Compound  Symmetry  System  Functional  Remark  Result
Sn₂InBr₅  I4/mcm  hole carriers  HSE06 + spin-orbit coupling  -  Seebeck coefficient at 600 K (doping 1e+18 per cm³) 712 μV/K; Seebeck coefficient at 600 K (doping 1e+19 per cm³) 514 μV/K; Seebeck coefficient at 600 K (doping 1e+20 per cm³) 315 μV/K; Seebeck coefficient at 600 K (doping 1e+21 per cm³) 118 μV/K
AlCd₂AgTe₄  I4̄2m  -  r²SCAN  -  refractive indices for light polarised (across c) 2.749; refractive indices for light polarised (along c) 2.735
AlScN₂  Pmc2₁  hole carriers  r2SCAN + spin-orbit coupling  -  highest power factor over relaxation time (with a coefficient of at least 100 microvolt per K, 300 K) 7.3 ×10¹⁰ W/(m K² s)
PbTiP₂O₈  C2/c  -  r²SCAN  has imaginary modes  most imaginary phonon frequency -13 cm-1; highest phonon frequency 1179 cm-1; highest longitudinal phonon frequency at gamma 1165 cm-1